Calculated properties

the cleavage of the Si–Si bond in the Si cluster model Si(SiH$_3$)(OH)F-SiH$_3$ by aqueous HF$_2$⁻ (3 further explicit waters, etchant at 1 mol/L, associative path) was studied in DLPNO-CCSD(T)/CBS//B3LYP-D4 plus ωB97M-V/SMD solvation (remark: this method missed its lab check), where its reactant-complex free energy at 25 °C, referenced to the free reactants equals 19.9 kJ/mol, its Gibbs free energy of the first transition state (Si-F bond formation and H transfer) relative to the separated reactants at 25 °C equals 34.4 kJ/mol, its ΔG for forming the first intermediate, an adduct, from the separate reactants at 25 °C equals 12.5 kJ/mol, its Gibbs free energy of TS2 (Si–Si bond cleavage) relative to the separated reactants at 25 °C equals 61.9 kJ/mol, its G(INT2) − G(separated reactants) at 25 °C (bond broken, new group on the center) equals 50.2 kJ/mol and its relative free energy of TS3 (2 H transfers, 25 °C, isolated reactants = 0) equals 57.1 kJ/mol.
the aqueous oxidation of the Ge-Ge bond of GeH2(OH)-GeH3 (a cluster model of germanium) by peracetic acid (3 further explicit waters, etchant at 1 mol/L, multistep oxidation) was studied in ωB97M-V/SMD//B3LYP-D4 (remark: this method missed its lab check), where its reactant-complex free energy at 25 °C, referenced to the free reactants equals 20.5 kJ/mol, its Gibbs free energy of the first transition state (Ge-O bond formation and 4 H transfers) relative to the separated reactants at 25 °C equals 79.1 kJ/mol, its free energy of the adduct intermediate relative to the isolated reactants at 25 °C equals 17.1 kJ/mol and its ΔG of the product complex vs. separated reactants (25 °C) equals -359.6 kJ/mol.
Within PBE0-D3(BJ)/SMD//B3LYP-D4, Si–Si scission by 2 HF(aq) in Si(SiH$_3$)F$_2$-SiH$_3$ (Si cluster model) (3 further explicit waters, etchant at 1 mol/L, its parts already together, associative path) (remark: this method missed its lab check) is found to have a reactant-complex free energy at 25 °C, referenced to the free reactants of 28.2 kJ/mol, a G(TS1) − G(separated reactants) for Si–F formation at 25 °C of 31.4 kJ/mol, a free energy of the adduct intermediate relative to the isolated reactants at 25 °C of 29.3 kJ/mol, a ΔG‡ of TS2 for Si–Si scission with 3 H transfers at 25 °C, measured from the separated reactants of 92.9 kJ/mol and a ΔG of the product complex vs. separated reactants (25 °C) of -91.0 kJ/mol.
Within DLPNO-CCSD(T)/CBS//B3LYP-D4 plus ωB97M-V/SMD solvation, neutral Si–O bond hydrolysis in Si(OH)$_2$F–OSi(OH)$_3$ (SiO$_2$ cluster model) in water (3 further explicit waters, in pure water, associative path) (remark: this method missed its lab check) is found to have a reactant-complex free energy at 25 °C, referenced to the free reactants of 5.7 kJ/mol, a G(TS1) − G(separated reactants) for Si–O formation at 25 °C of 41.0 kJ/mol, a ΔG for forming the first intermediate, an adduct, from the separate reactants at 25 °C of 34.6 kJ/mol, a Gibbs free energy of the second intermediate (adduct) relative to the separated reactants at 25 °C of 61.8 kJ/mol, a Gibbs free energy of the third intermediate (adduct) relative to the separated reactants at 25 °C of 55.4 kJ/mol and a Gibbs free energy of the fourth transition state (Si-O bond cleavage) relative to the separated reactants at 25 °C of 58.3 kJ/mol.